At the r2SCAN meta-GGA level, P substituting for Te (site 1 of 2) in Mg2Cd2SeTe3 (space group Pmm2) (1 in 12) shows a computed max. energy gap near E_F of 1.760 eV and a computed highest occupied to lowest unoccupied eigenvalue gap of 0.000 eV. In experiments on undoped Ca3V2O8 (R3c), the optical gap is 3.5 eV (fundamental absorption boundary, optical absorption). According to DSH, a Pb dopant on a Ca site (site 2 of 2) in Ca3V2O8 (calcium vanadium oxide) (space group C2/m) (substitution level 1/12) has a computed max. energy gap near E_F of 6.580 eV and a computed highest occupied to lowest unoccupied eigenvalue gap of 6.580 eV.